DFT results

[LAK ΔSCF on r2SCAN geometries] amorphous In-Ga-Zn oxide (In:Ga:Zn = 1:3:2), O atom (neighbours Zn at 1.91 Å (which has 4 O), Zn at 1.93 Å (4 O), Zn at 2.01 Å (4 O), Ga at 2.23 Å (5 O)), defect-free, quenched sample 5 (remark: not checked against measurements; a learned potential made the glass): core-level O 1s binding-energy shift (relative to its element's mean in the defect-free film) = -0.54 eV
[HSE06 ΔSCF on r2SCAN geometries] amorphous InGaZnO₄ (a-InGaZnO₄), O atom (neighbours Ga at 1.90 Å (which has 4 O), Zn at 1.92 Å (4 O), Zn at 1.96 Å (4 O), In at 2.62 Å (5 O); 2.5 Å from the defect) at interstitial H (charge -1; as H on metal; nearest metals Zn at 1.7 Å, Ga at 1.7 Å, Zn at 2.7 Å, Ga at 3.2 Å and Ga at 3.2 Å) (remark: not checked against measurements; a learned potential made the glass; usually not the lowest form at this charge; without the cell's charged background, about 0.2 eV higher per unit of positive charge): core-level O 1s binding-energy shift (relative to its element's mean in the defect-free film) = -0.30 eV
[r2SCAN ΔSCF on HSE06 geometries] amorphous ZrO₂ film on amorphous SiO₂, O atom (bonded to 4 Zr at 2.18 to 2.27 Å; 2.0 Å into the amorphous ZrO2 from the interface) in a stack (remark: atoms' shifts narrowly missed their lab check; one small model of the interface): core-level O 1s binding-energy shift (relative to the mean line inside the amorphous ZrO2) = 0.47 eV
[PBEsol ΔSCF on r2SCAN geometries] MIM structure with a monoclinic HfO₂(010) dielectric and TiN(001) electrodes, O atom (bonded to 3 Hf at 2.01 to 2.25 Å; 2.8 Å from the defect's centre; 3.0 Å into the monoclinic HfO2(010) from the electrode's outer plane) at a Ti vacancy (in the electrode's outer plane) in a stack (remark: atoms' shifts narrowly missed their lab check; one small model of the interface; the stack has a lower, rebuilt form): core-level O 1s binding-energy shift (relative to the same atom without the defect) = -0.08 eV, initial-state part of the O 1s shift (relative to the same atom without the defect) = -0.38 eV, final-state (screening) part of the O 1s shift (relative to the same atom without the defect) = 0.30 eV
[LAK ΔSCF on r2SCAN geometries] amorphous In-Ga-Zn oxide (In:Ga:Zn = 3:1:2), O atom (neighbours Zn at 1.96 Å (which has 5 O), In at 2.05 Å (5 O), In at 2.07 Å (5 O)), defect-free, quenched sample 4 (remark: not checked against measurements; a learned potential made the glass): core-level O 1s binding-energy shift (relative to its element's mean in the defect-free film) = -0.81 eV
[r2SCAN ΔSCF on HSE06 geometries] structural model 4 of SiO₂ on (001)-oriented Si, O atom (bonded to 2 Si at 1.62 to 1.66 Å with an angle of 132°; 3.5 Å from the defect's centre; 1.2 Å into the amorphous SiO2 from the interface) at a Si dangling bond (backed by three Si, a model of the Pb1 centre) (charge -1; 0.5 Å into the Si from the interface) in a stack (remark: atoms' shifts narrowly missed their lab check; one small model of the interface): core-level O 1s binding-energy shift (relative to the mean line inside the amorphous SiO2 without the defect) = -1.34 eV
[HSE06 ΔSCF] amorphous Al₂O₃ film on amorphous InGa₃Zn₂O₈, O atom (bonded to 2 Ga at 1.84 to 1.88 Å and 1 Zn at 1.98 Å; 3.9 Å into the amorphous InGa3Zn2O8 from the interface) in a stack (remark: atoms' shifts narrowly missed their lab check; one small model of the interface): core-level O 1s binding-energy shift (relative to the mean line inside the amorphous InGa3Zn2O8) = 0.05 eV
[r2SCAN ΔSCF] amorphous In-Ga-Zn-O (In:Ga:Zn = 5:1:3), O atom (neighbours Zn at 2.11 Å (which has 4 O), In at 2.12 Å (5 O), Zn at 2.20 Å (5 O), In at 2.32 Å (5 O); 2.54 Å from the defect) at an O vacancy (charge +2; the missing O was bonded to 3 In; nearest metals In at 2.3 Å, In at 2.6 Å, In at 2.6 Å, Zn at 2.9 Å and In at 2.9 Å) (remark: not checked against measurements; a learned potential made the glass; without the cell's charged background, about 0.2 eV higher per unit of positive charge): core-level O 1s binding-energy shift (relative to its element's mean in the defect-free film) = 0.02 eV
[r2SCAN ΔSCF] a-GaZnO (Ga:Zn = 2:1), O atom (neighbours Ga at 1.79 Å (which has 4 O), Ga at 1.98 Å (5 O), Ga at 1.98 Å (5 O); 2.69 Å from the defect) at interstitial H (charge -1; as H on metal; nearest metals Ga at 1.7 Å, Ga at 1.8 Å, Ga at 3.2 Å, Ga at 3.3 Å and Ga at 3.6 Å) (remark: not checked against measurements; a learned potential made the glass; usually not the lowest form at this charge; includes a lasting rearrangement of the glass; without the cell's charged background, about 0.2 eV higher per unit of positive charge): core-level O 1s binding-energy shift (relative to its element's mean in the defect-free film) = 0.07 eV
[PBEsol ΔSCF on r2SCAN geometries] α-quartz silicon(IV) oxide (P3₂21, no. 154), pair made of an oxygen vacancy and an arsenic-on-silicon substitution, charge -1, atom: O with 1 Si at 1.61 Å and 1 As at 1.83 Å, 1.8 Å from the defect (remark: such values missed their lab check): core-level O 1s binding-energy shift (relative to the perfect crystal) = -1.92 eV
[HSE06 ΔSCF on r2SCAN geometries] monoclinic hafnium dioxide (P2₁/c, no. 14), pair made of the oxygen self-interstitial and interstitial hydrogen, charge +1, on the O site with 3 Hf at 2.04 to 2.14 Å, atom: O with 1 O at 1.50 Å and 3 Hf at 2.20 to 2.21 Å, bonded to the defect's own O (remark: such values missed their lab check): core-level O 1s binding-energy shift (relative to the same site in the perfect crystal) = 3.02 eV, core-level O 1s binding-energy shift (relative to the mean over O's sites in the perfect crystal) = 2.76 eV
[PBEsol ΔSCF on r2SCAN+rVV10 geometries] p(2×2) asymmetric-dimer reconstruction of clean Si(100), O atom (bonded to C, and to Si of the surface) of intact adsorbed HCHO, adsorbate coverage of 0.85 per nm² (remark: not checked against measurements): core-level O 1s binding-energy shift (relative to O bonded to C in gaseous HCHO) = -3.33 eV